According to r²SCAN+SOC, HfTa2C2 [Immm] has an electronic DOS in a window of about ±0.4 eV centered on the Fermi energy of 0.289 states/eV per atom.